a regular Si-O bond near the Si₄O₅N₂/Si(001) interface (1.4 Å into the amorphous Si4O5N2 from interface 1, total charge 0, reaction: among the atoms of Si-O + H2, a step that breaks H-H and forms Si-H and O-H) was studied in HISS (remark: one path at one site in one model; the products have a lower arrangement; not checked against measurements), where its energy of the final state relative to the neutral site alone and H2 in the gas equals 1.52 eV.